When Na3AlAs2 (Ibam, No. 72) is calculated with hybrid DFT (HSE06), the calculated min. direct gap is 1.82 eV.